Crystal, Symmetry, Case, Functional, Remark, Valence band maximum below the vacuum level [eV]
Na2AuBi, Cmcm, "(110) surface, ending in half a plane of Na over Bi, from the bulk band edges", HSE06, -, 3.5
Sr2CaTeO6, P21/c, "(10-1) surface, ending in O over O and O, from the bulk band edges", HSE06, -, 7.3
RhLaF6(01-12) slab, R-3, "top layer F, then 2 F, from the bulk band edges", r2SCAN, -, 6.5
Ag2SrSiSe4(011) slab, I222, "top layer a half-occupied layer of Sr, then Se, from the bulk band edges", r2SCAN+rVV10, -, 3.2
CaSn4Te5, I4/mmm, "(112) surface, ending in half a plane of CaTe over SnTe, from the bulk band edges", HSE06, -, 4.0
EuDyCuS3, Pnma, "(100) surface, ending in S over Dy and S, from the bulk band edges", r2SCAN, 4f levels left out, 4.0
Cd2Hg2MgSe5(1110) slab, I-4m2, "top layer Cd2Hg2MgSe5, then Cd2Hg2MgSe5, from the bulk band edges", HSE06, -, 6.0
KP(010) slab, P212121, "top layer K, then P and K, from the bulk band edges", HSE06, -, 2.1
Hf3GeO8(112) slab, I-42m, "top layer 2 O, then O, from the bulk band edges", r2SCAN, -, 7.8
TiUBaO6(100) slab, P21/c, "top layer Ba, then O, from the bulk band edges", HSE06, -, 4.7
LaGeS3, P21/c, "(010) surface, ending in half a plane of S over half a plane of S, La, Ge, S, S, Ge, La and 2 S, from the bulk band edges", HSE06, -, 6.5
BaZnMnF6, P312, "(10-10) surface, ending in 2 F over Mn, from the bulk band edges", r2SCAN+U, -, 5.9
Sr2Cu(BO3)2, P21/c, "(10-1) surface, ending in O (out of BO) over Sr, B (out of BO) and O, from the bulk band edges", r2SCAN, -, 4.6
Ni4Hf3Sb4(101) slab, I-42m, "top layer a half-occupied layer of Sb, then Ni, from the bulk band edges", r2SCAN, -, 4.6
Ge2TeS(10-1) slab, P21/m, "top layer Ge, then Te, from the bulk band edges", HSE06, -, 4.6
rhombohedral BiBaO3(0001) slab, -, "top layer a half-occupied layer of Bi, then BaO3, from the bulk band edges", HSE06, -, 3.9
BiY3O7(010) slab, P-1, "top layer 3 O, then Y, from the bulk band edges", HSE06, -, 7.0
Cu2BaF8(001) slab, C2, "top layer F, then F, from the bulk band edges", r2SCAN, -, 9.2
Ru3HfBa4O12(10-11) slab, R-3m, "top layer Ba, then O, from the bulk band edges", r2SCAN, -, 3.2
K3O(NO2), I4cm, "(110) surface, ending in K over K2O2, from the bulk band edges", HSE06, -, 3.0
YCo3O6, C2/m, "(10-1) surface, ending in 3 O over YCo3, from the bulk band edges", HSE06, -, 6.6
AgMgVO4, Pnma, "(110) surface, ending in O over O, from the bulk band edges", r2SCAN, -, 7.0
spinel Fe2MnO4(100) slab, Fd-3m, "top layer a half-occupied layer of Mn, then 2 O, from the bulk band edges", HSE06, -, 5.4
Y4GeO8(100) slab, Pnma, "top layer 2 O, then Y and Ge, from the bulk band edges", HSE06, -, 6.6